Crystal & Space group & Theory & Result \\
\hline
AgCu2NbSe4 & P-42m, #111 & GW (G0W0 from r2SCAN) & quasiparticle residue at the top of the valence band 0.74; renormalisation factor Z at the conduction-band minimum 0.75 \\
DyCrB4 & Pbam, #55 & r2SCAN meta-GGA & ωp 0.79 eV; rms Fermi velocity ⟨v_F²⟩^(1/2) 2.48 ×10⁵ m/s; ρ0λ product 201 ×10⁻¹⁶ Ω m²; plasma frequency along the direction where it is lowest 0.67 eV; maximum plasma frequency 0.87 eV; ρλ product along the best axis 176 ×10⁻¹⁶ Ω m² \\